| Compound | Space group | Functional | ΔH_mix relative to Ba₂CaMoO₆ (Fm3̄m) and Sr₂CaMoO₆ (Fm3̄m) [meV atom⁻¹] |
|---|---|---|---|
| cubic BaSrCaMoO₆ | #216 | PET-OMAD-S (machine-learned potential) | 2.682 |